Computed values

When Hf2CS in #160 is calculated with DFT-r2SCAN, the L* value is 71, the colour parameter a* is 2, the b* coordinate in CIELAB colour space is 8 and the metric chroma C*ab is 8.
When CsKAgBr3 in #11 is calculated with r2SCAN+rVV10, the E(VB) − E(VB−1) is 0.00 eV.
When LaAu9Ga3 in #12 is calculated with DFT-r2SCAN, the ε1 at 633 nm is -13 and the ε″(633 nm) is 16.
We ran DFT-r2SCAN on Ba3LaV3O12 in Cm and found that its electron density-of-states effective mass is 5.2 m0, its effective density of states in the conduction band at room temperature is 3e+20 cm^-3, its energy difference between the first and second conduction bands is 0.04 eV, its hole effective mass is 21 m0, its effective hole mass for density of states calculations is 14 m0 and its hole effective density of states (Nv) at room temperature is 1.3e+21 cm^-3.
We ran DFT-r2SCAN on Nb2VB2 in #127 and found that its volume-normalised absorption cross-section of a small spherical particle in water over 400–700 nm is 12 μm²/μm³ and its volume-normalised absorption cross-section of a small spherical particle in water over 700–1350 nm is 4.5 μm²/μm³.
We ran DFT-r2SCAN on CoPt5As in #123 and found that its single-crystal elastic constant C11 is 300 GPa, its single-crystal elastic constant C12 is 191 GPa, its single-crystal elastic constant C13 is 173 GPa, its single-crystal elastic constant C33 is 279 GPa, its single-crystal elastic constant C44 is 78.4 GPa and its single-crystal elastic constant C66 is 122 GPa.
We ran r2SCAN+rVV10 on ordered KSb0.5As0.5 in #38 and found that its formation enthalpy is -0.5 eV atom⁻¹.
We ran DFT-r2SCAN on Ba3GaAlSi2 in #44 and found that its ρ × λ (worst axis) is 389 ×10⁻¹⁶ Ω m².